cubic BaSnO<sub>3</sub>, Ba-site Sr (Sr<sub>Ba</sub>), 1 in every 8 substituted / HSE06@PBE / calculated widest gap near the Fermi level 2.676 eV / calculated gap between filled and empty levels 2.676 eV [expt.: undoped BaSnO3 (perovskite, Pm-3m): band gap = 3.1 eV]